DFT results

the reaction Ti(CH3NCH2)(N(CH3)2)Cl2* → Ti(N(CH3)2)Cl2* + CH3NCH2* on Al-terminated Al3Ti(110) was studied in r²SCAN+rVV10//rev-vdW-DF2 (remark: this method puts whole depositions too far uphill), where its energy of reaction with all species adsorbed separately equals 0.28 eV. gaseous Ru(NH2)2⁻ (anion of: diamidoruthenium) was studied in ωB97M-V//ωB97X-D3(BJ) (remark: a structure keeps a stray imaginary mode), where its spin degeneracy of the electronic ground state equals 4. Within r²SCAN on r²SCAN+rVV10 geometries, the reaction Si-N + H2 → Si-H + H-N of one molecule with one Si-N bond in amorphous SiOCN with 11 at.% H (Si₄₀O₄₀N₁₈C₁₀H₁₄ model) (for one typical Si–N bond of length 1.71 Å, Si bound to 1 O and 3 N, departing N bound to 3 Si, Si–N–Si angles of 117° and 135° to this bond) (remark: barely checked against measurements; the glass is a bond-switching model; probably about 0.2 eV too low, to judge by coupled cluster on molecules; the attacked bond doesn't fully break; a higher saddle may lie on the way) is found to have a transition-state energy relative to the gas-phase molecule and pristine glass of 2.83 eV and an activation energy Ea from the lowest-energy pre-reaction state at the bond of 1.24 eV. the first transition state in the aqueous cleavage of the Si-H bond of Si(SiH3)2(OH)-H (a cluster model of silicon) by F⁻ (3 further explicit waters, etchant at 1 mol/L, associative path; at this point: Si-F forms) was studied in ωB97M-V/SMD//B3LYP-D4, where its Wiberg index of the scissile Si–H bond to the leaving group equals 0.83, its intrinsic atomic orbital (IAO) charge on the Si center equals 0.75 e, its intrinsic atomic orbital (IAO) charge of the departing hydrogen equals -0.24 e and its Wiberg bond order of the Si–F bond being formed equals 0.19. the gas-phase dissociative electron attachment e⁻ + Ir(OH)2 → Ir(OH) + OH⁻ was studied in PBE0-D3(BJ)//ωB97X-D3(BJ) (remark: not checked against measurements; a ground state's spin is unsure), where its thermochemical reaction threshold ΔE(0 K) equals 2.36 eV. The band of the O-H stretch of hydrogen-bonded OH bonded to two Hf (2 modes per cell) at the reacting site before the step O-H* + WF6 → O-WF5* + HF on hydroxyl-terminated monoclinic HfO₂(1̄11) with 2.3 terminal and 2.3 bridged OH per nm² (simulation cell of 1.3 nm²) was studied in r²SCAN+rVV10 (remark: not checked against measurements), where its absolute IR intensity A per cell (E-field perpendicular to the surface) equals 75 km/mol. Within r2SCAN, Ti at the Cu position in AlCu (space group C2/m) (4i Wyckoff site of Cu, closest atom Al at a distance of 2.38 Å, unit cell with β = 125°) is found to have an Ω_rel (supercell size: 240 sites) of 11.0 Å³, a distance from the point-defect atom to the closest aluminum atom of 2.52 Å, an off-center displacement of the Ti defect atom of 0.33 Å and a Bader charge of the Ti defect atom of 0.90 e. Within scalar-relativistic r²SCAN, the La + Hg system (two neutral atoms in free space) (spin treatment: unrestricted, state: lowest found) is found to have a net number of unpaired electrons at 1.6 Å of 1, a net number of unpaired electrons at 1.8 Å of 3, a net number of unpaired electrons at 2 Å of 3, a net number of unpaired electrons at 2.2 Å of 3, a net number of unpaired electrons at 2.4 Å of 3 and a net number of unpaired electrons at 2.6 Å of 3. Within r2SCAN, the 18 O atoms (those within 4 Å of the defect) at an O vacancy holding one H (charge -1; as H on metal; the missing O was bonded to 2 In and 1 Ga; nearest metals Ga at 1.5 Å, In at 1.7 Å, In at 2.3 Å, Ga at 3.8 Å and In at 3.9 Å) in In-Ga-Zn oxide (amorphous, 2:1:1 metal atomic ratio) (remark: not checked against measurements; a learned potential made the glass; metals trap two of the electrons, and in HSE06 such forms are almost never as stable as charge +1; without the cell's charged background, about 0.2 eV higher per unit of positive charge) is found to have an average initial-state O 1s BE shift vs. the same atoms in the defect-free cell of -0.09 eV. Within rev-vdW-DF2, SiH2(NMe2)2 adsorbed on bare NiAl(110) (associative (non-dissociative) adsorption at 1.08 nm⁻²) is found to have a shortest Si(adsorbate)-Ni(surface) bond length of 2.29 Å. Within r2SCAN, an O atom (bonded to 1 In and 2 Ga; 3.66 Å from the defect) at interstitial H (charge -1; as H on metal; nearest metals Zn at 1.8 Å, Zn at 2.0 Å, Ga at 2.0 Å, Ga at 2.8 Å and Zn at 3.1 Å) in amorphous InGaZnO₄ quenched at 3 K/ps (remark: such values missed their lab check; a learned potential made the glass; usually not the lowest form at this charge) is found to have a ¹⁷O quadrupole coupling C_Q (eQV_zz/h) of 5.61 MHz and an electric-field-gradient (EFG) asymmetry η of 0.35. polar o-HfO₂ co-doped on the cation sublattice with Sc (6.25%) and Ta (6.25%) (no applied stress, random alloy modelled by one Hf₂₈Sc₂Ta₂O₆₄ SQS, single-domain, axis convention: 1 the longest axis, 3 parallel to P on the fluorite-referenced branch) was studied in HSE06 (remark: not checked against measurements), where its elastic stiffness coefficient c44 (Voigt notation) equals 98 GPa, its elastic stiffness coefficient c55 (Voigt notation) equals 89 GPa and its elastic stiffness coefficient c66 (Voigt notation) equals 133 GPa.